DFT-HSE06 run on hafnium zirconate (HfZrO₄) (space group Pc, #7), Al_Hf-Si_Hf pair, compositionally ordered alloy (remark: the host may rearrange around Al_Hf–Si_Hf(+2); shallow levels aren't counted) finished: highest stable charge state q_max = 2 e
DFT-r2SCAN run on CaMg₄Au (101) surface (space group Pmma, #51), terminated by half a layer of Mg over Ca finished: Mg surface-atom displacement along the outward normal, referenced to the slab center = -0.04 angstrom